First-principles data

We ran harmonic transition-state theory on optB88-vdW//rev-vdW-DF2 on the reaction SiHCl* → SiCl* + H* on Rh(211) (remark: the same calculation in rev-vdW-DF2 missed its lab check on barriers) and found that its log10 of the forward rate constant in s⁻¹ at 200 °C is 11.4, its log10 of the forward rate constant in s⁻¹ at 300 °C is 11.7, its log10 of the forward rate constant in s⁻¹ at 400 °C is 11.9 and its log10(k_rev/s⁻¹) at 300 °C, per site at unit coverages is 0.6.
We ran B3LYP-D4/C-PCM on the third transition state in the aqueous cleavage of the Si-O bond of Si(OH)F2-OSiH3 (a cluster model of SiO2) by acid hydrolysis with H3O⁺ (3 further explicit waters, etchant at 1 mol/L, associative path; at this point: H transfer) and found that its internuclear distance of the scissile Si–O bond to the leaving group is 1.887 Å and its abs(ν_imag) is 426 cm^-1.
We ran rev-vdW-DF2 on the reaction AlH(CH3)2* + TiCl4* → AlH(CH3)2Cl* + TiCl3* on Al-terminated Al3Ti(110) (remark: this method puts whole depositions too far uphill) and found that its reaction energy for separately adsorbed reactants and products is 0.29 eV.
When the gas-phase reaction TaCl(OH)4 → Ta(OH)4 + Cl is calculated with a collision-limit estimate on r2SCAN-D4//PBE0-D3(BJ) (remark: not checked against measurements), the log10 of an upper bound on the high-pressure rate constant in s⁻¹ at 200 °C is -31.2, the log10 of an upper bound on the high-pressure rate constant in s⁻¹ at 300 °C is -22.6 and the log10 of an upper bound on the high-pressure rate constant in s⁻¹ at 400 °C is -16.6.
We ran DFT-r2SCAN on In diffusing by the vacancy mechanism in WSi2 (space group I4/mmm, No. 139) (on Si's site, paired with a vacancy of Si) (remark: this method missed its lab check; may not be converged with the cell's size) and found that its diffusion activation energy at constant vacancy concentration is 0.71 eV.
When an O atom (bonded to 4 In; 2.95 Å from the defect) at an O vacancy (charge +2; the missing O was bonded to 4 In; nearest metals In at 2.0 Å, In at 2.4 Å, In at 2.5 Å, In at 2.7 Å and In at 3.2 Å) in amorphous In2O3 is calculated with DFT-r2SCAN (remark: not checked against measurements; a learned potential made the glass; includes a lasting rearrangement of the glass; without the cell's charged background, about 0.2 eV higher per unit of positive charge; with the core hole its sign may differ), the O 1s XPS binding energy shift (initial-state approximation) referenced to the mean of all O sites in the defect-free film is 0.25 eV and the ΔEB(O 1s, initial state) with respect to the same site in the defect-free cell is -0.14 eV.
We ran optB88-vdW//rev-vdW-DF2 on HN(CH3)2 adsorbed on CoAl(110) exposing both Al and Co atoms (remark: the same calculation in rev-vdW-DF2 missed its lab check on binding energies) and found that its harmonic free energy of adsorption at 10 Pa and 200 °C is 0.23 eV, its harmonic free energy of adsorption at 10 Pa and 300 °C is 0.49 eV and its harmonic free energy of adsorption at 10 Pa and 400 °C is 0.75 eV.
We ran r2SCAN+rVV10//rev-vdW-DF2 on the reaction PtCl2(CO)2(g) + 2/3 Si3H8(g) → PtSi(s) + SiCl2(g) + 2 CO(g) + 8/3 H2(g) (remark: this method missed its lab check, putting depositions too far uphill) and found that its ΔE_rxn (electronic) is -0.41 eV, its Gibbs free energy of reaction at 200 °C and 1 bar partial pressure of each gas is -2.99 eV, its Gibbs free energy of reaction at 300 °C and 1 bar partial pressure of each gas is -3.47 eV and its Gibbs free energy of reaction at 400 °C and 1 bar partial pressure of each gas is -3.95 eV.
When a surface Mo atom (bonded to 10 Mo, and to C of the adsorbate; level with the adsorbate-free surface's top heavy atom; one of 3 alike) beside the adsorbed product of the step SiMe3* → SiMe2* + Me* (earlier: SiMe3(NMe2) dissociates at its bond to NMe2) on bare Mo(110) (coverage 0.89 per nm²) is calculated with r2SCAN on r2SCAN+rVV10 geometries (remark: the product may have lower forms), the Mo Bader charge (ground state) is 0.11 e, the QTAIM charge of Mo in the presence of the core hole, including the hole's charge is -0.32 e and the spread of the Mo 3d5/2 initial-state shifts across like atoms (highest minus lowest) is 0.21 eV.
We ran CCSD(T)//ωB97X-D3(BJ) on gaseous Ga(OiPr) (name: isopropoxogallium) (remark: not checked against measurements) and found that its ionisation energy (vertical) is 9.22 eV and its AIE is 8.97 eV.
We ran DFT-PBEsol on the band of the symmetric Si-C stretch of CH3 bonded to Si (one mode per cell) at the reacting site after the step Si-H* + SiMe3(NMe2) → Si-SiMe3* + HNMe2 on (0001)-oriented SiC (4H polytype) with one hydrogen atom bonded to each uppermost silicon atom (1.0 nm² cell) (remark: not checked against measurements; the product may have lower forms; rough, from few k-points) and found that its infrared band strength per cell, summed over the two in-plane axes is 0.0 km/mol.
We ran DFT-HSE06 on a substitutional nitrogen impurity (N_O) in low-density (5.53 g cm⁻³) amorphous InGaZnO4 (at an O site originally bonded to Zn at 1.98 Å, In at 2.15 Å, In at 2.40 Å, In at 2.40 Å) (remark: a learned potential made the glass; not checked against measurements, and a related check on crystals missed; the RPA puts such levels lower in energy; one site in one model) and found that its (-1/+1) thermodynamic transition level below the conduction band edge is 0.35 eV.